Calculated properties

Within HSE, Pt5S4 in P21/c (remark: doubtful: it includes the strain energy of another functional's geometry) is found to have a ΔHf of -0.44 eV per atom.
Neutral Pd on the Sr site in BaSrMgPd in R3m (28-atom cell, from the pure elements) was studied in GGA-PBEsol, where its energy of formation equals 0.69 eV.
Within GGA-PBEsol, Fe8Pt4NiPd in Amm2 is found to have a magnetic moment per atom of 1.58 μB/atom.
The (11-20) surface plane of Bi2AsS in R-3m (8.0 Å film) was studied in HSE, where its computed Eg equals 0.00 eV.
The (010) surface plane of SrSiO3 (strontium metasilicate) in Pna21 (22.5 Å film) was studied in r²SCAN, where its specific surface energy equals 0.63 J/m².
A Ge-on-P substitution (next to 5 Nb and 1 Ta) in Ta2Nb4As3P3 in Cm (1 in 9) was studied in r²SCAN, where its cell length a equals 12.09 angstrom, its unit-cell edge length b equals 3.415 angstrom, its c-axis length equals 10.17 angstrom, its mean dopant–neighbour distance over the 6 closest atoms equals 2.615 angstrom and its lattice volume change on a per-atom basis equals 0.589 %.
Within r²SCAN, the (010) surface plane of VPd6Cu5 in Cmmm (11.7 Å film) is found to have an average nearest-neighbor distance ⟨dNN⟩ of 2.568 angstrom, a slab thickness d between the centres of the outermost atoms of 9.855 angstrom and a shortest interatomic distance of 2.525 angstrom.
Within HSE, a Sn-on-Ta substitution in L12 TaRh3 (1 in 8) is found to have a mean density of states in a window of roughly ±0.4 eV centred on EF of 0.384 states/eV per atom.